Calculated properties

When the Ga_As defect in zinc-blende GaAs (space group F-43m) (spin magnetic moments of 1 and 0 μB in charge states -1 and -2, respectively) is calculated with HISS (remark: such values missed their lab check), the photoluminescence linewidth at 0 K for recombination of a conduction-band electron with the defect in charge state -1 is 0.20 eV and the luminescence band width at 0 K for capture of a hole by the defect with charge -2 is 0.15 eV.

We ran r²SCAN+rVV10 on 2H-MoTe2 (space group P63/mmc) with Re replacing 3.12% of the Mo atoms (4.1×10²⁰ cm⁻³) (bulk layered crystal, periodic array of neutral dopants, at the undoped r2SCAN+rVV10 lattice, site symmetry mm2) (remark: not checked against measurements; another form is close in energy, and other methods may prefer it) and found that its mean lattice strain Δa/a on cell relaxation is 0.007 %, its c-axis lattice strain upon cell relaxation is -0.058 %, its linear strain transverse to c on releasing the cell constraint is 0.040 %, its ratio of linear lattice strain to dopant concentration, ε/N is 0.18 Å³ and its theoretical shift in band-gap energy when only the dopants' lattice strain is included is -0.004 eV.

When the reaction TiCpCl3* → TiCl3* + (Cp)* on Al-terminated γ-TiAl(110) precovered with 19.0 Ti per nm² (A = 1.37 nm²) is calculated with harmonic transition-state theory on rev-vdW-DF2 (remark: this method missed its lab check on clean surfaces' barriers; the surface itself rearranges; the layer rearranges into a lower form than its reference; an adsorbed state may be short-lived; it may split as it lands; the barrier may be far too high, as the path may not begin at the reactant's lowest pose; the path may rise further; only an estimate, as no saddle converged; may be too fast, as any rise to the separated fragments isn't counted), the decadic logarithm of the forward rate coefficient in s⁻¹ at 200 °C is 4.2, the decadic logarithm of the forward rate coefficient in s⁻¹ at 300 °C is 5.7 and the decadic logarithm of the forward rate coefficient in s⁻¹ at 400 °C is 6.7.

When the reaction PH3(g) → PH2* + H* (dissociative adsorption; PH2 goes to the Ga atom and H to the N atom) at two bonded surface atoms (bare Ga and bare N) on clean GaAs(110) surface (surface supercell of 1.35 nm²) is calculated with transition-state theory on rev-vdW-DF2//r²SCAN+rVV10 (remark: r2SCAN+rVV10 missed its lab check on barriers), the log10 r (r in s⁻¹ per free site), from the gas phase at 1 Torr and 400 °C is 0.5, the log10 r (r in s⁻¹ per free site), from the gas phase at 1 Torr and 550 °C is 1.0, the log10 r (r in s⁻¹ per free site), from the gas phase at 1 Torr and 700 °C is 1.3, the log10 k (s⁻¹) for barrier crossing from the adsorbed state, 400 °C is 6.3, the log10 k (s⁻¹) for barrier crossing from the adsorbed state, 550 °C is 7.4 and the log10 k (s⁻¹) for barrier crossing from the adsorbed state, 700 °C is 8.2.

We ran RPBE ΔSCF on r²SCAN+rVV10 geometries on a surface Al atom (bonded to 6 Al, and to N of the adsorbate; 0.6 Å above the adsorbate-free surface's top heavy atom; one of 2 alike) beside intact adsorbed Hf(NEtMe)4 on pristine aluminum (111) substrate (surface coverage 0.69 nm⁻²) (remark: its lab check passed, but had no case like this) and found that its BE(Al 2p3/2) relative to the Fermi edge with single-line experimental calibration is 73.01 eV and its Al 2p3/2 BE shift from the substrate signal is 0.37 eV.

When a Zn atom (bonded to 4 O; 2.97 Å from the defect) at interstitial H (charge -1; as a hydroxyl; nearest metals Ga at 2.3 Å, Ga at 2.5 Å, Ga at 2.5 Å, Zn at 3.0 Å and Zn at 3.5 Å) in amorphous Ga-Zn oxide (Ga:Zn = 1:2) is calculated with LAK on r²SCAN geometries (remark: such values missed their lab check; a learned potential made the glass; metals trap two of the electrons, and in HSE06 such forms are almost never as stable as charge +1), the ⁶⁷Zn quadrupolar coupling constant C_Q is -14.0 MHz.

We ran DFT (r2SCAN) on an O atom (bonded to 3 In and 1 Zn; 2.74 Å from the defect) at an O vacancy with one H 2.5 Å away (charge -1; as H on metal; the missing O was bonded to 3 In and 1 Zn; the metals nearest to the vacant site are In at 1.6 Å, In at 1.8 Å, Zn at 2.7 Å, In at 2.7 Å and In at 3.3 Å) in amorphous oxide with a metal composition of In:Ga:Zn = 5:1:3 (remark: such values missed their lab check; a learned potential made the glass; metals trap two of the electrons, and in HSE06 such forms are almost never as stable as charge +1) and found that its nuclear quadrupole coupling constant C_Q of ¹⁷O is 1.94 MHz and its electric-field-gradient (EFG) asymmetry η is 0.71.

We ran r²SCAN+rVV10 on AlN(0001) (0.75 ML OH and 0.25 ML H2O filling the Al top sites) + 4.0 HCl adsorbed per nm² (cell area 1.00 nm²) (remark: a rebuilt layer, which a real surface needn't reach; the polar slab has an unscreened field; the starting surface has a lower form) and found that its Q_Bader (mean) of added H bound to 1 N is 0.41 e and its mean H-N bond distance for added H coordinated to 1 N is 1.029 Å.

When a Ga atom (bonded to 4 O at 1.79 to 1.92 Å; 2.7 Å from the defect's centre; 6.8 Å into the amorphous InGaZnO4 from the interface) at an O vacancy (charge +2; 6.3 Å into the amorphous InGaZnO4 from the interface) in a stack of amorphous HfO2/amorphous InGaZnO4 heterostructure is calculated with hybrid DFT (HSE06) (remark: one small model of the interface; includes a wider rearrangement of the stack; atoms move off their sites), the ground-state IAO charge of Ga is 1.06 e.

We ran LAK with a full core hole on r²SCAN geometries on an O atom (neighbours Zn at 1.89 Å (which has 4 O), In at 2.07 Å (5 O), In at 2.14 Å (5 O), In at 2.34 Å (4 O); 2.79 Å from the defect) at an O vacancy (charge 0; the missing O was bonded to 3 In; nearest metals In at 1.5 Å, In at 1.9 Å, In at 2.7 Å, In at 2.8 Å and Zn at 2.9 Å) in amorphous indium-zinc oxide (5:1 In:Zn) (broadened by 1 eV, energy scale aligned to the experimental peak of ZnO) (remark: such values missed their lab check; a learned potential made the glass) and found that its photon energy at which the O K-edge absorption cross section first reaches 0.25 Mb is 531.36 eV, its center of mass of the O K-edge XAS spectrum between 528 and 548 eV is 538.56 eV, its O K-edge XANES peak energy (peak 1 of 2) is 534.8 eV and its E_peak (O K-edge XAS, 2nd of 2 peaks) is 538.1 eV.

When CF2/H:4H-SiC(000-1), with each top-layer C bonded to a single H (associative (non-dissociative) adsorption at 1.02 nm⁻²) is calculated with r²SCAN+rVV10 (remark: not checked against measurements; at best metastable, as a reacted form is lower in r2SCAN+rVV10), the energy of adsorption, negative when adsorption is favorable is -0.16 eV.

We ran DFT (PBEsol) on the band of the symmetric N-C stretch of CH3 bonded to N (mixed with the bend of OH bonded to two Al; rock of CH3 bonded to N; one mode per cell) at the reacting site before the step O-H* + O-SiMe2(NMe2)* → (O)2SiMe2* + HNMe2 (earlier: SiMe2(NMe2)2 binds at O-H and loses NMe2 as HNMe2) on hydroxylated α-Al2O3(0001), with 15.3 bridging OH per nm² (1.4 nm² cell) (remark: such values missed their lab check in r2SCAN+rVV10) and found that its harmonic vibrational wavenumber ν̃ is 973 1/cm.

We ran RPBE-D3//r²SCAN+rVV10 on SiMe3(NMe2) adsorbed on GaN(10-10), with one F on each top Ga and one H on each top N (associative (non-dissociative) adsorption at 1.01 nm⁻²) (remark: not checked against measurements) and found that its energy of adsorption, negative when adsorption is favorable is -0.66 eV.

When N2 adsorbed on Ir(111) precovered with 1.9 hfac per nm² (1.61 nm² cell, hfac: hexafluoroacetylacetonate) is calculated with RPBE//rev-vdW-DF2 (remark: the same calculation in rev-vdW-DF2 missed its lab check on clean surfaces; the clean surface's cell may differ in width), the adsorption energy difference from the bare surface (positive if weaker) is 0.37 eV.

We ran rev-vdW-DF2 on the reaction Ni(CH2CHCH2)2* → Ni(CH2CHCH2)* + CH2CHCH2* on Ni-terminated δ-Ni2Si(100) (axes b < a < c) precovered with 22.9 Ni per nm² (1.05 nm² cell) (remark: this method missed its lab check on clean surfaces' barriers; no saddle, as the path falls straight to the products) and found that its E_max of the proposed path vs. gas-phase reactant is -3.51 eV.

When the gas-phase dissociative electron attachment e⁻ + W(CO)4(thf) → W(CO)3(thf)⁻ + CO (thf: tetrahydrofuran) is calculated with ωB97M-V//ωB97X-D3(BJ) (remark: not checked against measurements), the thermochemical reaction threshold ΔE(0 K) is 1.02 eV.

When an O atom (bonded to 3 In and 1 Ga; 2.78 Å from the defect) at an O vacancy with one H 4.0 Å away (charge -1; as H on metal; the missing O was bonded to 2 In and 2 Zn; the metals nearest to the vacant site are Ga at 1.6 Å, In at 1.6 Å, Zn at 2.1 Å, Ga at 3.2 Å and Zn at 3.4 Å) in amorphous oxide with a metal composition of In:Ga:Zn = 3:1:1 is calculated with HSE06 on r²SCAN geometries (remark: such values missed their lab check; a learned potential made the glass; it may ionize in a larger cell; metals trap two of the electrons, and in HSE06 such forms are almost never as stable as charge +1; the sign means little, as η is near 1), the nuclear quadrupole coupling constant C_Q of ¹⁷O is 1.28 MHz.

When C-doped AlSb (F-43m, 2.7×10²⁰ cm⁻³, 1.56% of Sb sites substituted) (ordered doping with neutral centers, lattice parameters constrained to undoped r2SCAN+rVV10 values, excluding spin-orbit coupling) is calculated with DFT (r2SCAN) (remark: not checked against measurements), the change in energy on doping of the lowest level arising from the conduction band edge splitting is -0.026 eV, the CB-edge spectral weight in the lowest split level is 71 %, the energy of the second-lowest split conduction-band-edge level in the doped crystal relative to the undoped edge is 0.084 eV and the unfolding weight of the second CBM sublevel in order of increasing energy is 23 %.

When W on Zn's site with added H near the interface of amorphous Al2O3 on amorphous InGaZn4O7 (6.9 Å into the amorphous InGaZn4O7 from interface 1) is calculated with DFT (r2SCAN) (remark: one site in one model; shallow levels aren't counted), the thermodynamically stable charge state for all Fermi levels in the gap of amorphous InGaZn4O7 is 5 e.

When oxygen interstitial near the heterointerface of an amorphous Al2O3 film on amorphous In3GaZn2O8 (2.2 Å into the amorphous Al2O3 from interface 1, bonded to 1 Al + 1 In + 1 O at charge +2, bonded to 2 Al + 1 In at charge -2, Fermi level at the VBM of amorphous In3GaZn2O8, against O2 molecules) is calculated with DFT (r2SCAN) (remark: one site in one model; the defect moves or rebonds away from this site; its depth differs with its charge; not checked against measurements), the formation energy of the -2 charge state is 3.27 eV.

We ran DFT (PBEsol) on the band of the antisymmetric deformation of CH3 bonded to Si (6 modes per cell) at the reacting site after the step N-H* + SiMe3(NMe2) → N-SiMe3* + HNMe2 on NH2/NH-terminated amorphous Si3N4 (4.3 NH2/nm², 4.3 NH/nm²) (simulation cell of 1.2 nm²) (remark: such values missed their lab check in r2SCAN+rVV10; one small patch, and a learned potential made the glass; the product may have lower forms) and found that its intensity-weighted mean harmonic frequency is 1387 1/cm.

When the gas-phase protolysis Ru(MeCp)2 + HCOOH → Ru(HCOO)(MeCp) + MeCpH (MeCpH: 1-methylcyclopentadiene) is calculated with transition-state theory with Eckart tunneling on ωB97M-V//ωB97X-D3(BJ) (remark: this method missed its lab check on rates), the log10 of the high-pressure-limit rate constant (cm³ molecule⁻¹ s⁻¹) at 100 °C is -39.2, the log10 of the high-pressure-limit rate constant (cm³ molecule⁻¹ s⁻¹) at 200 °C is -33.9, the log10 of the high-pressure-limit rate constant (cm³ molecule⁻¹ s⁻¹) at 300 °C is -30.3 and the log10 of the high-pressure-limit rate constant (cm³ molecule⁻¹ s⁻¹) at 400 °C is -27.9.

We ran LAK on r²SCAN geometries on an In atom (bonded to 6 O; 3.58 Å from the defect) at an O vacancy holding one H (charge -1; as H on metal; the missing O was bonded to 1 In, 2 Ga and 1 Zn; nearest metals Ga at 1.8 Å, In at 1.9 Å, Ga at 2.3 Å, Zn at 2.3 Å and Ga at 3.5 Å) in amorphous In-Ga-Zn oxide (In:Ga:Zn = 3:2:1) (remark: such values missed their lab check, which had only other elements; a learned potential made the glass; metals trap two of the electrons, and in HSE06 such forms are almost never as stable as charge +1) and found that its ¹¹⁵In NQCC (C_Q) is 144 MHz.

We ran DD-PBE0 on HSE06 geometries on the (v_O + Zr_La) complex in A-type La2O3 (charge 0, spin 1/2, on the O site with 4 La at a mean 2.39 Å, about Cs symmetry, nucleus: Zr with 4 O at 2.06 to 2.24 Å, part of the defect and with the most spin) (remark: hardly checked against measurements for such a metal; this charge is never the stable one; the isotropic part lacks core polarization) and found that its Zr-91 spin-dipolar hyperfine constant A_dip (A∥ = A_iso + 2A_dip) is -4.44 MHz.

We ran DFT (r2SCAN) on the (Ta_Zr + C_O) complex in monoclinic ZrO2 (q = -1, 4-fold coordinated O site, host O–Zr bond lengths 2.15–2.27 Å) (remark: such values missed their lab check, which had only other elements) and found that its Zr 3d EB(defective) − EB(pristine) in the initial-state picture for an atom 2.6 Å from the defect centre is -0.73 eV, its Zr 3d EB(defective) − EB(pristine) in the initial-state picture for an atom 2.7 Å from the defect centre is -0.69 eV, its Zr 3d EB(defective) − EB(pristine) in the initial-state picture for an atom 3.0 Å from the defect centre is -0.55 eV and its Zr 3d EB(defective) − EB(pristine) in the initial-state picture for an atom 5.3 Å from the defect centre is -0.24 eV.

When a single Ni adatom at a square-microfacet (A-type) step on the Pd(111) surface is calculated with r²SCAN+rVV10 (remark: this method missed its lab check on barriers; the slab's magnetism may be an artefact), the migration barrier on the upper terrace, by hopping is 0.159 eV, the activation energy for adatom hopping along the foot of the step is 0.498 eV, the Ea for step descent by hopping (initial state at the upper step edge) is 0.668 eV, the Schwoebel barrier for hopping over the step edge (descent saddle less terrace saddle) is 0.607 eV, the step-edge exchange barrier for downward transport, referenced to the adatom at the upper edge is 0.304 eV and the Ehrlich–Schwöbel barrier via atomic exchange (saddle-point energy at the step minus that on the terrace) is 0.243 eV.

When the open [11-2] step on the (111) surface of cubic Co (space group Fm-3m) (stepped (243) face without reconstruction, monolayer steps, 7.3 Å terrace width, mean of the 9-coordinate Co atoms counting bonds up to 2.94 Å) is calculated with DFT (PBEsol), the atomic shift from the bulk-truncated position perpendicular to the vicinal plane (positive toward the vacuum) is -0.04 Å, the mean signed deviation of bond lengths from their bulk values is -1.0 %, the centroid of the occupied d-projected DOS with respect to EF is -2.10 eV and the site-resolved magnetic moment is 1.71 μB.

When the TS for the homogeneous vapor-phase exchange of ligands that converts MoO(CH3)Cl3 and Al(CH3)3 into MoO(CH3)2Cl2 and Al(CH3)2Cl (via the spin-singlet route) is calculated with ωB97X-D3(BJ), the imaginary frequency magnitude is 117 1/cm and the Σq_Hirshfeld (atoms of reactant 1) is 0.04 e.

We ran PBEsol on HSE06 geometries on the Co_Ti defect in tetragonal SrTiO3 (space group I4/mcm) (charge 0, spin 1/2, about C1 symmetry, nucleus: Co with 6 O at 1.82 to 1.95 Å, part of the defect and with the most spin) (remark: some of the distortion may be the host's own) and found that its N↑ − N↓ in the atom's Voronoi cell is 0.730 electrons.

We ran r²SCAN with semicore states on an O atom (bonded to 4 Zn at 1.96 to 2.04 Å) in amorphous In-Zn oxide (In:Zn = 1:1) (defect-free, quenched sample 7) (remark: such values missed their lab check; a learned potential made the glass) and found that its nuclear quadrupole coupling constant C_Q of ¹⁷O is -2.05 MHz.

We ran CCSD(T)//ωB97X-D3(BJ) on the gas-phase ion-pair formation e⁻ + MgCpCl → MgCp⁺ + Cl⁻ + e⁻ (remark: not checked against measurements) and found that its thermochemical reaction threshold ΔE(0 K) is 7.92 eV.

When the Pt_Mg defect in cubic ordered Mg0.25Zn0.75Se (space group P-43m) (alloy with ordered site occupancies) is calculated with DFT (r2SCAN) (remark: this charge state isn't settled), the nearest-neighbour Pt–Se distance, charge state +2 is 2.46 Å, the magnitude of the Pt displacement from its lattice site for defect charge +2 is 0.02 Å, the nearest-neighbour Pt–Se distance, charge state +1 is 2.50 Å and the magnitude of the Pt displacement from its lattice site for defect charge +1 is 0.00 Å.